DFT results

| crystal | symmetry | system | functional | remark | result |
|---|---|---|---|---|---|
| AlB<sub>2</sub>PAs<sub>2</sub> | Imm2 | P<sub>As</sub> (q = 0), 30-atom cell, from the pure elements | vdW-DF-C09 | doubtful: it includes the strain energy of another functional's geometry | ΔE<sub>f</sub> -0.52 eV |
| Er4Co4BC3 | Fmmm | - | HSE06 hybrid DFT | - | calculated E<sub>g</sub> 0.00 eV |